Calculated properties

A surface Ga atom (bonded to 3 O, and to C of the adsorbate; 2.2 Å below the adsorbate-free surface's top heavy atom) beside intact adsorbed CO on non-crystalline InGaZnO4 carrying 6.9 OH per nm² of surface (coverage 0.86 per nm²) was studied in r2SCAN ΔSCF on r2SCAN+rVV10 geometries (remark: its lab check passed, but had no case like this; one small patch, and a learned potential made the glass; the surface is metastable, as it has a lower form; its calibration, in a metal, may not carry over; at best metastable, as a reacted form is lower; a bond of the surface opens), where its Ga 2p3/2 XPS peak position on a binding-energy scale zeroed at the adsorbate-free surface's vacuum level and calibrated with one measured line equals 1122.03 eV.